Computed values

Within r2SCAN, cubic HgZn₃S₄ [P4̄3m] is found to have a splitting of the top two valence bands of 0.00 eV. Within r2SCAN, rhombohedral Zr₂PtAl₃ [R3̄m] is found to have an ε′(633 nm) of -0.82 and an imaginary permittivity ε″ at 633 nm of 20. Within r2SCAN, monoclinic ScZr₄Zn [C2/c] is found to have an occupation n_3d per Sc atom of 1.9, a mean energy of the filled scandium 3d states measured from the Fermi level of -1.20 eV, an occupation n_4d per Zr atom of 3.2, a mean energy of the filled zirconium 4d states measured from the Fermi level of -1.21 eV, an occupation n_3d per Zn atom of 9.9 and a mean energy of the filled zinc 3d states measured from the Fermi level of -7.20 eV. Within r2SCAN, monoclinic ScHf₂NbC₄ [P2/m] is found to have a mean Bader atomic volume of scandium of 8.8 Å^3, a mean Bader atomic volume of hafnium of 11.0 Å^3, a mean Bader atomic volume of niobium of 11.2 Å^3 and a mean Bader atomic volume of carbon of 13.7 Å^3.